DFT results

Q: What does r2SCAN give for PbCuOsO5 (lead copper osmium oxide) (C2/c)?
A: The magnitude of m_s(Cu) with SOC is 0.18 μB and the magnitude of m_s(Os) with SOC is 0.23 μB.

Q: What does r2SCAN+rVV10 give for K2PbBi2 (C2/m)?
A: The per-atom electron population of the occupied K(3p) states is 6.0, the mean energy of the filled potassium 3p states measured from the valence band edge is -15.07 eV, the per-atom electron population of the occupied Pb(6s) states is 1.8, the mean energy of the filled lead 6s states measured from the valence band edge is -8.34 eV, the per-atom electron population of the occupied Pb(6p) states is 2.4 and the mean energy of the filled lead 6p states measured from the valence band edge is -2.26 eV.